DFT results

Task: estimate the DFT (PBEsol) result for an Y-for-Dy substitution (Y_Dy) in cubic DyNi4Cd [F-43m, no. 216] (1-in-4 replacement) (remark: not the ground state).
Answer: a-axis length 6.910 angstrom, average nearest-neighbor distance at the 16-coordinate dopant site 2.905 angstrom and volume change per atom 0.163 %

Task: estimate the r2SCAN+SOC result for a (100)-oriented surface of tetragonal Gd2CuO4 [I4/mmm, no. 139] (thickness t = 3.9 Å).
Answer: max. atomic spin moment m_s 6.726 μB and maximum absolute local orbital moment 0.021 μB

Q: What does r2SCAN+D3(BJ) give for a 2D form of monoclinic NbPtS2Se2 [Pm, no. 6] (layer count 1)?
A: The mean nearest-neighbor separation is 2.455 angstrom, the distance between the outermost atomic planes is 3.376 angstrom, the a-axis length is 3.514 angstrom and the cell parameter along the b axis is 5.916 angstrom.

Task: estimate the r2SCAN+rVV10 result for a vanadium-for-Mo substitution in tetragonal Bi2MoO6 [P42/mnm, no. 136] (1-in-4 replacement).
Answer: substitution energy 0.35 eV

Q: What does MS-PBEl give for a (10-10)-oriented surface of trigonal Sc2C [P-3m1, no. 164] (thickness t = 5.7 Å)?
A: The electronic density of states near the Fermi level (within about 0.2 eV) is 1.149 states/eV per atom.

Task: estimate the optPBE-vdW result for the (100) surface of MoCo3 [Pmmn] (6.0 Å film).
Answer: total magnetic moment per atom 0.51 Bohr magnetons per atom

Q: What does hybrid DFT (HSE06) give for As substituting for Sn in Ag2Sn [C2/m] (1 in 12) (remark: doubtful: it includes the strain energy of another functional's geometry)?
A: The substitution energy is 0.24 eV.

Task: estimate the vdW-DF3-opt2 result for tetragonal ordered CdS0.5Se0.5 [I-42d, no. 122].
Answer: ΔE_f -0.63 eV per atom

Q: What does DFT (r2SCAN) give for tetragonal Co3PtNi2 [I41/amd, no. 141]?
A: The ΔE_f is -0.07 eV per atom.

Q: What does optB88-vdW give for a (10-10)-oriented surface of trigonal Cs3F2Cl [P-3m1, no. 164] (thickness t = 11.4 Å) (remark: doubtful: it includes the strain energy of another functional's geometry)?
A: The surface formation energy is 0.47 J/m^2.

Q: What does SevenNet-0 (machine-learned potential) give for a (100)-oriented surface of orthorhombic MgHg2S3 [Cmc21, no. 36] (thickness t = 18.4 Å)?
A: The surface formation energy is 0.12 J/m^2.

Task: estimate the hybrid DFT (HSE06) result for a Se-for-Al substitution (Se_Al) in rhombohedral BiAlO3 [R3c, no. 161] (1-in-8 replacement).
Answer: computed largest spacing between adjacent energy levels near the Fermi level 3.299 eV and computed energy separation between the highest filled and lowest empty states 0.000 eV